Simulation summary

[HSE06] Hf2Ti4In3 [C2/m]: calculated band gap = 0.00 eV
[PBEsol] TiCu2Al [Fm-3m], Hg substituting for Al, 1 in 8: density of states within about 0.4 eV of the Fermi level = 0.437 states/eV per atom
[r2SCAN] LaAgGa6 [P4/mmm], neutral Ag vacancy, 32-atom cell, from the pure elements: defect formation energy = 0.33 eV
[PBEsol] Sc3Ru2Pt, (101) film, about 12 Å thick ({310} on the underlying cubic axes), with Co for the outermost Ru: density of states within about 0.2 eV of the Fermi level = 0.547 states/eV per atom, spin polarisation near the Fermi level = -4.93 %, largest spin moment on one atom = 0.809 μB
[r2SCAN+rVV10] CrRh5 [P-62m], (10-10) facet, 16.0 Å thin film: surface energy = 3.28 J/m²
[AM05] HfRuGa [P-62m], (10-10) facet, 12.1 Å thin film: density of states within about 0.2 eV of the Fermi level = 0.624 states/eV per atom
[LDA] CaMg5Se6 [C2/m], neutral Se vacancy (site 1 of 2), 36-atom cell (remark: doubtful): calculated widest gap near the Fermi level = 0.751 eV
[LDA] Y2Ni6B, (111) film, about 9 Å thick (on the ordered crystal's own axes), with La for the outermost Y: calculated band gap = 0.00 eV